## Cu4MnSe4(001) (I-42m), d_slab = 11.1 Å
DFT-PBEsol results
specific surface energy: 0.69 J/m2

## GeTi2(001) (I4/mmm), d_slab = 14.3 Å
DFT (LDA) results
work function Φ: 3.92 eV

## Ga2SSe2 (Cm)
PET-OMat-S+D3(BJ) (machine-learned potential) results
B0: 36 GPa

## La2NiSn4(110) (Amm2), d_slab = 6.4 Å
HSE12s results
remark: doubtful: it includes the strain energy of another functional's geometry
specific surface energy: 0.87 J/m2

## Hf3Zr2CN4 (I4/mmm)
DFT-PBEsol results
density of states within about 0.2 eV of the Fermi energy: 0.277 states/eV per atom
arithmetic mean of the Voigt and Reuss shear moduli: 174.8 GPa
Young's modulus E in the Hill approximation: 431.8 GPa
c11: 491.6 GPa
c12: 213.2 GPa
c13: 109.4 GPa

## wolframite-type ScTaO4 (P2/c), K substituting for Sc, 1 in 8
r²SCAN+rVV10 results
total magnetization of the cell: 2 μB
largest local magnetic moment (spin contribution): 0.478 μB

## FeMn2Ni2Pt(110) (P4mm), d_slab = 5.8 Å
DFT-PBEsol results
net magnetization: 2.05 μB/atom

## Ti5Sn3 (P63/mcm)
DFT (LDA) results
density of states within about 0.4 eV of the Fermi energy: 0.968 states/eV per atom